First-principles data

SiO2 with an amorphous structure, one H2O molecule, at the migration bottleneck of one glass model, centred 2.11 Å from the nearest atom before gas insertion, tightest contact 1.79 Å from guest H to host O
functional: r2SCAN on r2SCAN+rVV10 geometries
remark: the same calculation in r2SCAN+rVV10 missed its lab check on average over such films; a learned potential made the glass
overall permeation barrier along the optimal minimum-energy path (MEP) through the glass, referenced to the isolated gas species: 0.34 eV
bottleneck energy of the easiest diffusion path through the glass, relative to the most stable site: 0.63 eV

methyl-terminated OSG (SiCOH) with Me/Si ≈ 0.67 (Si27C18O45H54 cell), one HF molecule, at the migration bottleneck of one glass model, centred 1.94 Å from the nearest atom before gas insertion, tightest contact 2.08 Å from guest H to host O
functional: r2SCAN on r2SCAN+rVV10 geometries
remark: not checked against measurements; the glass is a bond-switching model; one of the path's saddles is unconfirmed, so the barrier may be too low; a lower path may be missing
overall permeation barrier along the optimal minimum-energy path (MEP) through the glass, referenced to the isolated gas species: -0.08 eV
bottleneck energy of the easiest diffusion path through the glass, relative to the most stable site: 0.38 eV